Calculated properties

r2SCAN meta-GGA gives an ordinary Si-Si bond with an additional fluorine atom close to the interface between SiO2 and Si0.5Ge0.5(001) coherently strained to Si (located in Si0.5Ge0.5, interface 1 at a distance of 1.6 Å) (remark: one site in one model; not checked against measurements) a binding energy (positive if bound) relative to interstitial F 8.4 Å into the Si0.5Ge0.5 (Fermi level at the VBM of Si0.5Ge0.5) of 1.13 eV.